Simulation summary

formula  space group  case  experiment  theory  remark  specific surface energy [J/m²]
(11-20) SnPbSTe surface  No. 160  4.3 Å thick layer  -  SevenNet-l3i5 (machine-learned potential)  -  0.1
4H-Ag  P63/mmc  (0001) surface, 16.9 Å film  Ag (Fm-3m): mean surface energy = 1.14 J/m² (crystal-vapour)  GGA-PBE  -  0.7
(001) MoPt2-type Pt2V surface  No. 71  16.8 Å thick layer  -  GGA-PBEsol  doubtful: it includes the strain energy of another functional's geometry  2.6
Ga2InP2As  Imm2  (010) surface, 6.0 Å film  -  GGA-PBEsol  -  0.9
(11-20) AlGaSb2 surface  No. 160  6.5 Å thick layer  -  PET-MAD-S 1.6 (machine-learned potential)  -  0.6
(001) Co2MoB4 surface  No. 71  6.2 Å thick layer  -  GGA-PBE  -  2.4
(311) copper surface  -  8.5 Å thick layer  Cu (Fm-3m): mean surface energy = 1.67 J/m²  GGA-PBE  doubtful: it includes the strain energy of another functional's geometry  1.9
(010) Nb2AsP surface  No. 44  3.4 Å thick layer  -  GGA-PBE  -  1.8
(11-20) In2PSb surface  No. 166  6.0 Å thick layer  -  GGA-PBE  -  0.5
GaVC2  P3m1  (11-20) surface, 8.4 Å film  -  GGA-PBEsol  -  1.5
(110) half-Heusler NiTiSi surface  -  5.9 Å thick layer  -  GGA-PBEsol  -  2.6
(110) B2 RuTi surface  No. 221  10.8 Å thick layer  -  PET-MAD-S 1.6 (machine-learned potential)  -  2.8
(11-20) MoSiC2 surface  No. 160  6.2 Å thick layer  -  PET-OMAD-S (machine-learned potential)  -  2.1
(0001) Mg2Li surface  No. 194  22.7 Å thick layer  -  GGA-PBE  -  0.7
(010) InAl3N4 surface  No. 8  6.4 Å thick layer  -  MACE-MPA-0 (machine-learned potential)  -  1.7
(100) ZnMg5O6 surface  No. 12  6.3 Å thick layer  -  MACE-MPA-0 (machine-learned potential)  -  0.8
WMoSi4  C2/m  (100) surface, 7.8 Å film  -  GGA-PBEsol  -  2.7
(100) Ga3As2Sb surface  No. 44  6.2 Å thick layer  -  GGA-PBEsol  -  0.7
(10-10) dihafnium sulfide surface  No. 194  11.6 Å thick layer  -  MACE-MPA-0 (machine-learned potential)  -  1.8
(11-20) alumina surface  No. 160  10.6 Å thick layer  Al2O3 (phase not stated): mean surface energy = 0.905 J/m² (face)  GGA-PBE  -  1.4
(311) fluorite-type platinum dialuminide surface  -  10.7 Å thick layer  -  PET-OMAD-S (machine-learned potential)  -  1.8
TaVN2  Imm2  (100) surface, 7.1 Å film  -  MACE-MPA-0 (machine-learned potential)  -  2.0
(010) CoFe3 surface  No. 65  6.0 Å thick layer  -  GGA-PBEsol  doubtful: it includes the strain energy of another functional's geometry  2.7
BaSnF6  R-3  (11-20) surface, 7.6 Å film  -  GGA-PBE  -  0.1
(110) AlZnSc2 surface  No. 225  4.7 Å thick layer  -  GGA-PBEsol  -  1.5
(11-20) Mg3SSe2 surface  No. 156  8.3 Å thick layer  -  DFT-LDA  doubtful: it includes the strain energy of another functional's geometry  0.6
(110) AlGaMnCr3 surface  No. 99  6.1 Å thick layer  -  GGA-PBEsol  doubtful  2.3
MoN  P63/mmc  (10-10) surface, 9.8 Å film  -  r²SCAN  doubtful: it includes the strain energy of another functional's geometry  2.2
(001) rocksalt lanthanum arsenide surface  No. 225  6.1 Å thick layer  -  GGA-PBEsol  -  0.6
(100) Pt2GeSi surface  No. 31  5.5 Å thick layer  -  PET-MAD-S 1.6 (machine-learned potential)  -  1.4
(001) Ruddlesden-Popper ZrBa2O4 surface  -  6.7 Å thick layer  -  MACE-MPA-0 (machine-learned potential)  -  0.6
(11-20) InNi4Sb surface  No. 187  6.4 Å thick layer  -  DFT-LDA  doubtful: it includes the strain energy of another functional's geometry  1.5